## dication [Cd(C6H5N3)(H2O)5]²⁺ in water, octahedral, singlet, ligand bound by 1 ring N, protonated at ring N; ligand, in any protonation state: benzotriazole
B3LYP-D4/C-PCM with no outer waters results
cadmium–ring nitrogen bond length: 2.292 Å
r_min(Cd–O_water): 2.340 Å
maximum Cd–O(water) bond length: 2.388 Å

## gas-phase silyl group transfer between SiH3N(CH3)2 and SiH2Cl2 producing CH3N(CH3)SiH2SiHCl2 and H2
CCSD(T)//ωB97X-D3(BJ) results
remark: not checked against measurements
enthalpy of the singlet transition state relative to the separated reactants at 298 K: 232.3 kJ/mol

## gas-phase reaction TaCl4(NHiPr) → TaCl4 + NHiPr
a collision-limit estimate on CCSD(T)//PBE0-D3(BJ) results
remark: not checked against measurements
upper limit of log10 k∞ (k∞ in s⁻¹) at 200 °C: -18.4
upper limit of log10 k∞ (k∞ in s⁻¹) at 300 °C: -11.7
upper limit of log10 k∞ (k∞ in s⁻¹) at 400 °C: -7.0

## bare W(110), reaction [C2H5S]* + Hf(NMe2)4 → NMe2* + [C2H5S]Hf(NMe2)3 (Hf(NMe2)4 = tetrakis(dimethylamido)hafnium) at a full inhibitor layer of ethanethiol (bound by EtSH → C2H5S* + ½ H2; 6.1 per nm²), 1.48 nm² cell, gas at 10 Pa
transition-state theory on rev-vdW-DF2//r2SCAN+rVV10 results
remark: not checked against measurements; from a constrained structure, not a true saddle; the final products' energy is unknown; with estimated vibrations
log₁₀ of the net reaction rate per surface site (s⁻¹) at 150 °C, side reactions ignored: -63.8
log₁₀ of the net reaction rate per surface site (s⁻¹) at 250 °C, side reactions ignored: -52.9
log₁₀ of the net reaction rate per surface site (s⁻¹) at 350 °C, side reactions ignored: -45.5

## clean (111) surface of Pt, reaction Ru(dmbd)(CO)3 → C9H9O3Ru* + H* (dissociative adsorption; dmbd = 2,3-dimethylbutadiene), 1.07 nm² cell
r2SCAN+rVV10 results
remark: its electronic state is in doubt
transition-state Bader charge of the reacting Pt atom: 0.04 e
transition-state Bader charge of the reacting C atom: -0.12 e
transition-state Bader charge of the reacting H atom: 0.09 e

## aqueous-phase attack of the OH⁻ ion that cleaves the Si–N bond of Si(NH2)3-NH2 (a cluster representing silicon nitride), 3 further explicit waters, etchant at 1 mol/L, associative path
DLPNO-CCSD(T)/CBS//B3LYP-D4 plus ωB97M-V/SMD solvation results
remark: this method missed its lab check; in ωB97M-V/SMD it lies below a neighboring minimum, so is no barrier from that side
relative Gibbs energy of TS3 (Si-N scission and H transfer, 25 °C, separated reactants = 0): 32.6 kJ/mol

## gas-phase Ta(CH3)3Cl2 + Al(CH3)3 ligand-exchange product complex before dissociation into Ta(CH3)4Cl and Al(CH3)2Cl, singlet
ωB97X-D3(BJ) results
Al–Cl separation for the bond created by the reaction: 2.27 Å
Mayer bond index of the Al-Cl bond that the reaction creates: 0.66

## amorphous InGaZnO4 (cooled at 270 K/ps), O atom (bonded to 1 In, 1 Ga and 2 Zn at 1.85 to 2.45 Å), defect-free, quenched sample 3
r2SCAN with semicore states results
remark: such values missed their lab check; a learned potential made the glass
C_Q(¹⁷O): 2.48 MHz

## D022 Al3Nb [I4/mmm], r2SCAN structure
r2SCAN+SOC results
mean Fermi velocity v_F: 3.88 ×10⁵ m/s

## α-quartz SiO2, vacancy-hydrogen pair (V_Si–H_i), charge +1, spin 1, about C1 symmetry, nucleus: Si with 4 O at 1.61 to 1.62 Å, 3.29 Å from the atom with the most spin
r2SCAN on HSE06 geometries results
Voronoi spin population of the atom: 0.000 electrons

## a-InZnO (In:Zn = 1:1), In atom (bonded to 6 O at 2.15 to 2.28 Å), defect-free, quenched sample 1
r2SCAN results
remark: such values missed their lab check, which had only other elements; a learned potential made the glass
indium-115 quadrupolar coupling C_Q: 93 MHz
asymmetry η_Q of the quadrupole coupling tensor: 0.87

## gas-phase MoF6 + Al(CH3)2Cl ligand-exchange product complex before dissociation into MoClF5 and Al(CH3)2F, singlet
ωB97M-V//ωB97X-D3(BJ) results
remark: not checked against measurements
relative enthalpy ΔH at 298 K (isolated reactants taken as zero): -52.9 kJ/mol

## InAuSr [Pnma], r2SCAN structure, axes b < a < c
HSE06 results
mean Fermi velocity v_F: 6.74 ×10⁵ m/s

## amorphous MoO3 surface bearing 4.1 OH groups per square nanometer, a model of the native oxide on Mo metal, reaction Ru(tmm)(CO)3 → Ru(tmm)(CO)2* + CO (Ru(tmm)(CO)3 = tricarbonyl(trimethylenemethane)ruthenium) at a full inhibitor layer of acetic acid (bound by AcOH + OH* → C2H3O2* + H2O; 4.1 per nm²), 1.46 nm² cell, gas at 10 Pa
transition-state theory on r2SCAN+rVV10 results
remark: not checked against measurements; a structure isn't fully relaxed; from a constrained structure, not a true saddle; one patch of a glass that a learned potential made; the reference layer relaxed to a lower form; with estimated vibrations
log₁₀ of the net reaction rate per surface site (s⁻¹) at 150 °C, side reactions ignored: -15.0
log₁₀ of the net reaction rate per surface site (s⁻¹) at 250 °C, side reactions ignored: -12.2
log₁₀ of the net reaction rate per surface site (s⁻¹) at 350 °C, side reactions ignored: -10.2

## Si3H8(ads) on NbSi2(10-12) with Si termination
optB88-vdW//rev-vdW-DF2 results
remark: the same calculation in rev-vdW-DF2 missed its lab check; some starts fell apart, so it may be short-lived
adsorption energy ΔE_ads (exothermic negative): -1.12 eV
energy of formation from SiH4(g) and H2(g): -0.92 eV

## gaseous BCl2(PH3), name: dichloro(phosphine)boron
CCSD(T)//ωB97X-D3(BJ) results
remark: not checked against measurements
vertical ionization potential: 6.56 eV
adiabatic ionization potential: 6.10 eV
electron affinity (vertical): 0.27 eV
adiabatic electron affinity E_ea: 1.02 eV
anion vertical detachment energy: 3.19 eV

## Ru [P63/mmc], Ru-site In at the energy barrier top for 1/3[1-100] shear on (0001)
RPBE on r2SCAN geometries results
remark: not checked against measurements; the reference site may not be converged
segregation energy at the site closest to the fault plane (negative = bound): -0.806 eV

## cyclopentadienyl (Cp) adlayer on Co/Si-terminated CoSi2(110), 1.21 nm² cell
rev-vdW-DF2 results
surface work function at 0.8 adsorbates/nm²: 4.42 eV
Δq_Bader per adsorbate (mean, negative for electron gain) at 0.8 nm⁻²: -1.99 e
surface work function at 1.6 adsorbates/nm²: 3.88 eV
Δq_Bader per adsorbate (mean, negative for electron gain) at 1.6 nm⁻²: -1.64 e
surface work function at 2.5 adsorbates/nm²: 3.47 eV
Δq_Bader per adsorbate (mean, negative for electron gain) at 2.5 nm⁻²: -1.76 e

## gas-phase dissociative ionization e⁻ + Ti(NMe2)(OH)3 → Ti(NMe2)(OH)2⁺ + OH + 2 e⁻
r2SCAN-D4//ωB97X-D3(BJ) results
remark: not checked against measurements
thermodynamic threshold (T = 0 K): 11.05 eV

## isolated neutral Ag–Tl atom pair, lowest electronic state found, head-on collision, by centre-of-mass energy
scalar-relativistic r2SCAN results
remark: not checked against measurements
closest-approach distance at 300 eV: 1.015 Å
closest-approach distance at 1000 eV: 0.759 Å
closest-approach distance at 3000 eV: 0.558 Å

## gas-phase reaction TiCl4 → TiCl3 + Cl
a collision-limit estimate on r2SCAN-D4//PBE0-D3(BJ) results
remark: not checked against measurements
upper limit of log10 k∞ (k∞ in s⁻¹) at 200 °C: -27.1
upper limit of log10 k∞ (k∞ in s⁻¹) at 300 °C: -19.4
upper limit of log10 k∞ (k∞ in s⁻¹) at 400 °C: -13.9

## clean (111) surface of Au, reaction SiMe3(NMe2) → SiMe3* + NMe2* (dissociative adsorption), 1.16 nm² cell
RPBE//r2SCAN+rVV10 results
remark: not checked against measurements
reactant adsorption energy (negative if bound): 0.65 eV
reaction energy relative to the separated reactants, product at the best site found: 2.11 eV

## R-stacked bilayer H-MoTe2 along the AbA BcB → AbA CaC sliding path, at +1% biaxial strain, sites lettered from the bottom, anions in capitals
r2SCAN+rVV10 results
remark: this method missed its lab check
shear soliton width (Frenkel-Kontorova model): 3.49 nm

## gaseous Ru(C4H6), name: (butadiene)ruthenium
binary-encounter-Bethe (BEB) theory on Hartree-Fock orbitals with an ωB97M-V threshold results
remark: not checked against measurements; Hartree-Fock's electronic state may differ from DFT's
rate coefficient for ionization by electron impact (Maxwell–Boltzmann distribution, k_BT_e = 2 eV): 1.6e-15 m³/s
rate coefficient for ionization by electron impact (Maxwell–Boltzmann distribution, k_BT_e = 3 eV): 8e-15 m³/s
rate coefficient for ionization by electron impact (Maxwell–Boltzmann distribution, k_BT_e = 5 eV): 3.6e-14 m³/s
rate coefficient for ionization by electron impact (Maxwell–Boltzmann distribution, k_BT_e = 10 eV): 1.5e-13 m³/s

## diamond (C), gold at a substitutional site (Au_C), in its lowest form at each charge
HSE06 results
remark: the spin is unsure
CTL (0/-1) referenced to the valence band edge, cell volume changed hydrostatically by -1.5%: 3.505 eV
CTL (0/-1) referenced to the valence band edge, cell volume changed hydrostatically by +1.5%: 3.456 eV
defect level (0/-1) above E_v with -2% biaxial strain in the (001) plane, in the energetically preferred orientation: 3.226 eV
defect level (0/-1) above E_v with +2% biaxial strain in the (001) plane, in the energetically preferred orientation: 3.032 eV
Fermi level above E_V at which the stable charge state changes between 0 and -1, for the lowest-energy defect orientation at -1% strain under uniaxial stress along [110]: 3.377 eV

## perovskite-phase CaHfO3, (110) film at 0% biaxial strain, space group P-1, pseudocubic axes a ≤ b, single domain at 0 K and fixed strain
LDA results
remark: not checked against measurements
out-of-plane dielectric constant between fields of ±1 MV/cm: 34.9
out-of-plane polarization change ΔP_⊥ under an applied field of 1 MV/cm: 3.00 μC cm⁻²
out-of-plane energy storage density at 1 MV/cm: 1.50 J/cm³

## reaction TiCpCl2* → TiCl2* + (Cp)* on Al-terminated Al3Ti(110)
harmonic transition-state theory on r2SCAN+rVV10//rev-vdW-DF2 results
remark: the same calculation in rev-vdW-DF2 missed its lab check on barriers; DFT didn't follow the whole path; an earlier saddle may be higher
log10 of the reverse rate constant in s⁻¹ at 300 °C, per site at unit coverages: 7.2

## V_O near the m-HfO2(001)/a-SiO2 interface, 0.8 Å into the monoclinic HfO2 from interface 2, at a site bonded to 2 Hf, Fermi level at the VBM of monoclinic HfO2, against O2 molecules
r2SCAN results
remark: one site in one model; a lower electronic state wasn't relaxed; not checked against measurements
formation energy of the -2 charge state: 16.28 eV

## a-GaZnO (Ga:Zn = 1:1), Zn atom (neighbours O at 1.84, 1.91 and 2.05 Å; nearest metal Zn at 2.87 Å; 2.02 Å from the defect) at an O vacancy (charge +1; the missing O was bonded to 2 Ga and 2 Zn; nearest metals Ga at 1.7 Å, Zn at 2.0 Å, Ga at 2.5 Å, Zn at 2.7 Å and Zn at 2.9 Å)
LAK on r2SCAN geometries results
remark: not checked against measurements; a learned potential made the glass; the isotropic part lacks core polarization; this form is never the stable one in HSE06
isotropic value of the ⁶⁷Zn hyperfine A tensor: 49.7 MHz
principal ⁶⁷Zn HFCC (smallest in magnitude): 41.4 MHz
⁶⁷Zn hyperfine coupling A_yy (intermediate-magnitude principal value): 43.7 MHz
principal value of A(⁶⁷Zn) with the largest magnitude: 63.9 MHz

## AlIr [Pm-3m], freestanding 1.06-nm-thick (110)-oriented thin film, 5 atomic layers, 300 K, current along [1-10]
RPBE on rescaled r2SCAN geometries results
remark: not checked against measurements
ballistic conductance normalised to width: 7.30 G₀/nm
ballistic conductance per unit area: 0.528 ×10¹⁵ S/m²
ballistic conductance per area normalized to the bulk value: 1.64
electrical conductivity normalized to the bulk value for the same constant relaxation time: 1.37

## PO on the mixed cobalt/silicon-terminated CoSi (100) surface
rev-vdW-DF2 results
d_min(O–Si), adsorbate O to surface Si: 1.72 Å
d_min(O–Co), adsorbate O to surface Co: 2.18 Å
d_min(P–Co), adsorbate P to surface Co: 2.21 Å
d_min(P–Si), adsorbate P to surface Si: 2.40 Å
internal O-P bond length of the adsorbate: 1.82 Å

## gas-phase reaction [AlH2Me]2 → 2 AlH2Me
ωB97M(2)//PBE0-D3(BJ) results
remark: not checked against measurements
dissociation enthalpy ΔH at 298 K: 142.2 kJ/mol